Computed values

Crystal, Symmetry, Theory, Remark, Energy of mixing from Ge and Si in the P43212 structure [meV/atom]
ordered Si0.5Ge0.5, #4, N12-SX, doubtful: it includes the strain energy of another functional's geometry, 30.62